Simulation summary

Calculations on neutral argon at an interstitial site (Ar_i) in Y10Ga3Bi3 (space group P-62m) (supercell of 32 atoms) with HSE yield a density of states within about 0.4 eV of the Fermi level of 0.510 states/eV per atom.

Calculations on a substitutional beryllium dopant (BeCr) in bcc Cr (1 out of 32) with r2SCAN+rVV10 yield a density of states within about 0.4 eV of the Fermi level of 0.624 states/eV per atom.

Calculations on ordered Ba0.5Sr0.5Cd2 (space group F-43m) with rMS-RPBEl yield a density of states within about 0.4 eV of the Fermi level of 0.672 states/eV per atom.

With r2SCAN+rVV10, we obtain for Cr substituting for Pd in L12 PdCu3 (space group Pm-3m) (1 in 8) a density of states within about 0.4 eV of the Fermi level of 0.361 states/eV per atom, a spin polarisation near the Fermi level of 5.63 %, a net spin moment of the cell of 4.602 μB and a largest spin moment on one atom of 3.599 μB.

Calculations on MnIr3 (space group P63/mmc) with r²SCAN (remark: not the ground state) yield a density of states within about 0.4 eV of the Fermi level of 1.036 states/eV per atom, a spin polarisation near the Fermi level of 45.70 %, a shear modulus (Hill average) of 121.9 GPa, a Young's modulus (Hill average) of 315.1 GPa, an elastic constant C11 of 428.3 GPa and an elastic constant C12 of 131.9 GPa.

With WC, we obtain for a neutral nickel vacancy (VNi) in perovskite LiNiH3 (supercell of 40 atoms) a density of states within about 0.4 eV of the Fermi level of 0.134 states/eV per atom.

Calculations on TiMnGa4 (space group P4/mmm) with GGA-PBEsol yield a density of states within about 0.4 eV of the Fermi level of 0.352 states/eV per atom.

With HSE03, we obtain for Cd substituting for Zn in Pt2CuZn (space group P4/mmm) (1 in 8) (remark: doubtful: the average over energy may be far from the value at the Fermi level itself, and can even change the other way) a density of states within about 0.4 eV of the Fermi level of 0.312 states/eV per atom.

Calculations on a neutral Ti-on-Al antisite (site 3 of 3) in TiCo3Al2 (space group Cmmm) (36-atom cell) with GGA-PBEsol yield a density of states within about 0.4 eV of the Fermi level of 0.595 states/eV per atom, a spin polarisation near the Fermi level of 20.54 %, a net spin moment of the cell of 6.084 μB and a largest spin moment on one atom of 0.466 μB.

Calculations on an yttrium dopant on a zirconium site (YZr) in Zr2MoFe3 (space group R-3m) (1 out of 12) with r²SCAN yield a density of states within about 0.4 eV of the Fermi level of 0.707 states/eV per atom, a net spin moment of the cell of 0.074 μB, a largest spin moment on one atom of 2.525 μB and a spin polarisation near the Fermi level of 1.11 %.

Calculations on a neutral copper vacancy (VCu) (site 1 of 2) in NiCu2Al (space group I-4m2) (supercell of 32 atoms) with HSE yield a density of states within about 0.4 eV of the Fermi level of 0.309 states/eV per atom.

With optB88-vdW, we obtain for a neutral magnesium vacancy (VMg) in BaMg4Ge3 (space group P4/mmm) (supercell of 32 atoms) a density of states within about 0.4 eV of the Fermi level of 0.233 states/eV per atom.

Calculations on a chlorine dopant on a nitrogen site (ClN) in BaPdN (space group P42/mmc) (1 out of 8) with vdW-DF-cx yield a density of states within about 0.4 eV of the Fermi level of 0.459 states/eV per atom.

With GGA-PBEsol, we obtain for Ti2RhPtAg2Al2 (space group P-4m2) a density of states within about 0.4 eV of the Fermi level of 0.600 states/eV per atom.

Calculations on a neutral iridium vacancy (VIr) (4-fold site) in Cr2Ir3B5 (space group Imm2) (supercell of 50 atoms) with GGA-PBEsol yield a density of states within about 0.4 eV of the Fermi level of 0.517 states/eV per atom.

With r²SCAN, we obtain for a neutral Pd-on-Rh antisite in RhPd2In4 (space group I4/mmm) (28-atom cell) a density of states within about 0.4 eV of the Fermi level of 0.420 states/eV per atom.